Calculated properties

Compound  Symmetry  Theory  Mean electron mass within the layers [mₑ]
TlGaS3  Cmc21  r2SCAN+rVV10  0.22
WO2Cl2  Fmm2  r2SCAN+rVV10  1.23